Crystal & Space group & System & Theory & Mass density [g/cc] & Cohesive energy E$_{c}$ [eV/atom] & DOS(E$_{F}$) [per eV per atom] \\
\hline
Hg1 In1 & R-3m & nonmagnetic calculation & r2SCAN+rVV10 & 10.54 & 1.72 & 0.408 \\